First-principles data

Q: What does DFT (LDA) give for 4-layer WSe2 with AbA CaC BcB CbC stacking (bottom-up stacking notation, uppercase anions) (remark: not checked against measurements)?
A: The average electrostatic potential at the atoms of layer 2 relative to those of layer 1 (layers numbered from the bottom) is 77.6 mV, the average electrostatic potential at the atoms of layer 3 relative to those of layer 2 (layers numbered from the bottom) is 64.4 mV and the average electrostatic potential at the atoms of layer 4 relative to those of layer 3 (layers numbered from the bottom) is -12.2 mV.

Q: What does rev-vdW-DF2 give for an 8-layer stack of BN in Ab Bc Ca Ab Bc Ca Ab Bc stacking (bottom-up stacking notation, uppercase anions) (remark: not checked against measurements)?
A: The average electrostatic potential at the atoms of layer 2 relative to those of layer 1 (layers numbered from the bottom) is 163.1 mV, the average electrostatic potential at the atoms of layer 3 relative to those of layer 2 (layers numbered from the bottom) is 143.4 mV, the average electrostatic potential at the atoms of layer 4 relative to those of layer 3 (layers numbered from the bottom) is 142.4 mV, the average electrostatic potential at the atoms of layer 5 relative to those of layer 4 (layers numbered from the bottom) is 142.2 mV, the average electrostatic potential at the atoms of layer 6 relative to those of layer 5 (layers numbered from the bottom) is 141.9 mV and the average electrostatic potential at the atoms of layer 7 relative to those of layer 6 (layers numbered from the bottom) is 140.0 mV.

Q: What does HSE06 on r2SCAN+rVV10 geometries give for a 5-layer MoS2 slab with the stacking sequence AbA-CaC-AcA-CbC-BcB (bottom-up stacking notation, uppercase anions) (remark: not checked against measurements)?
A: The average electrostatic potential at the atoms of layer 2 relative to those of layer 1 (layers numbered from the bottom) is 56.2 mV, the average electrostatic potential at the atoms of layer 3 relative to those of layer 2 (layers numbered from the bottom) is 0.2 mV, the average electrostatic potential at the atoms of layer 4 relative to those of layer 3 (layers numbered from the bottom) is -51.2 mV and the average electrostatic potential at the atoms of layer 5 relative to those of layer 4 (layers numbered from the bottom) is -7.5 mV.